compound & symmetry & method & volume [Å³ per atom] \\
\hline
Li₂MgGa & P4̄3m & r²SCAN & 16.9 \\